Calculated properties

At the HSE06 hybrid DFT level, an O vacancy with added N near the interface of amorphous Al2O3 on amorphous SiO2 (1.2 Å into the amorphous Al2O3 from interface 1) (remark: one site in one model; this method missed its lab check) shows a thermodynamic charge-state transition energy (0/-1) measured from the valence band top of amorphous Al2O3 of 2.28 eV.
At the HSE06 hybrid DFT level, N vacancy close to the GaN(0001)/Al2O3 interface (4.1 Å into the GaN from interface 1, the Ga face, (0001), of GaN against Al2O3, at a site bonded to 4 Ga) (remark: one site in one model; this method missed its lab check) shows a thermodynamic charge-state transition energy (+1/0) measured from the valence band top of amorphous Al2O3 of 3.34 eV, an energy from the +1/0 transition level up to the amorphous Al2O3 CBM of 2.10 eV, a (0/-1) charge transition level above the VBM of GaN of 3.02 eV, a depth of the (0/-1) level below the GaN conduction band minimum of 0.19 eV, a thermodynamic charge-state transition energy (0/-1) measured from the valence band top of amorphous Al2O3 of 3.41 eV and an energy from the 0/-1 transition level up to the amorphous Al2O3 CBM of 2.03 eV.
At the HSE06 hybrid DFT level, a near-interfacial V_O center in the Al2O3 (amorphous)/β-Ga2O3(-201) stack (1.9 Å into the amorphous Al2O3 from interface 2, at a site bonded to 3 Al) (remark: one site in one model; one charge is only metastable; a lower structure may be missing; this method missed its lab check) shows a thermodynamic charge-state transition energy (+2/0) measured from the valence band top of amorphous Al2O3 of 3.90 eV and an energy from the +2/0 transition level up to the amorphous Al2O3 CBM of 1.54 eV.
According to HSE06 hybrid DFT, a Ga dangling bond (backed by three N) near the interface of Al2O3 on Al0.25Ga0.75N(0001) (0.8 Å into the Al0.25Ga0.75N from interface 1, the Ga face, (0001), of Al0.25Ga0.75N against Al2O3) (remark: one site in one model; this method failed its lab check on Si and SiC) has a thermodynamic charge-state transition energy (0/-1) measured from the valence band top of amorphous Al2O3 of 3.64 eV and an energy from the 0/-1 transition level up to the amorphous Al2O3 CBM of 1.79 eV.
At the HSE06 hybrid DFT level, O vacancy near the amorphous Al2O3/amorphous InGaZn4O7 interface (1.0 Å into the amorphous InGaZn4O7 from interface 1, at a site bonded to 1 Al + 2 Ga + 1 Zn) (remark: one site in one model; one charge is only metastable; the glass itself may hold the carrier; not converged with the cell's size; a lower structure may be missing; this method missed its lab check) shows a thermodynamic charge-state transition energy (+2/0) measured from the valence band top of amorphous Al2O3 of 2.37 eV and an energy from the +2/0 transition level up to the amorphous Al2O3 CBM of 3.07 eV.
At the HSE06 hybrid DFT level, an O vacancy near the interface of amorphous Al2O3 on amorphous InGaZnO4 (4.3 Å into the amorphous Al2O3 from interface 1, at a site bonded to 4 Al) (remark: one site in one model; one charge is only metastable; includes a wider rearrangement of the stack; a lower structure may be missing; this method missed its lab check) shows a thermodynamic charge-state transition energy (+2/0) measured from the valence band top of amorphous Al2O3 of 3.77 eV and an energy from the +2/0 transition level up to the amorphous Al2O3 CBM of 1.67 eV.
According to HSE06 hybrid DFT, an unsaturated bond on a Si atom bonded to three C atoms, close to the interface of Al2O3 on 4H-SiC(0001) (0.9 Å into the 4H-SiC from interface 1, the Si face, (0001), of 4H-SiC against Al2O3) (remark: one site in one model; this method failed its lab check) has a thermodynamic charge-state transition energy (0/-1) measured from the valence band top of amorphous Al2O3 of 4.12 eV and an energy from the 0/-1 transition level up to the amorphous Al2O3 CBM of 1.32 eV.
At the HSE06 hybrid DFT level, a Ga DB (As_2O back-bonded) near Al2O3/GaAs(001) with Ga termination (0.5 Å into the GaAs from interface 2, the lower cation-terminated (001) face of GaAs against Al2O3) (remark: one site in one model; this method failed its lab check on Si and SiC) shows a thermodynamic charge-state transition energy (0/-1) measured from the valence band top of amorphous Al2O3 of 3.82 eV and an energy from the 0/-1 transition level up to the amorphous Al2O3 CBM of 1.62 eV.
According to HSE06 hybrid DFT, near-interfacial H_i defect in an a-ZrO2/a-Al2O3 stack (1.7 Å into the amorphous Al2O3 from interface 1, bonded to 1 O at charge +1, bonded to 1 Al at charge -1) (remark: one site in one model; a metastable level; the H stays a proton, with its electrons on the stack's own atoms; this method missed its lab check) has a thermodynamic charge-state transition energy (0/-1) measured from the valence band top of amorphous Al2O3 of 3.02 eV and an energy from the 0/-1 transition level up to the amorphous Al2O3 CBM of 2.41 eV.